Si(100)-(2×1), with one H on each dimer atom, surface Si atom (bonded to 3 Si, and to S of the adsorbate; 2.8 Å below the adsorbate-free surface's top heavy atom; one of 2 alike) beside reacted SF4 (split into F2S (on Si) and 2 × F (on Si)), coverage 0.85 per nm² / r²SCAN ΔSCF on r²SCAN+rVV10 geometries (remark: its lab check passed, but had no case like this; other products may be lower) / E_B(Si 2p3/2) (adsorbate-free surface E_vac = 0, calibrated to one experimental line) 104.52 eV / ΔE_B(Si 2p3/2) relative to the substrate line 0.67 eV / initial-state contribution to the Si 2p3/2 core-level shift relative to the substrate peak 0.58 eV / final-state relaxation term in BE(Si 2p3/2) − BE(substrate Si 2p3/2) 0.09 eV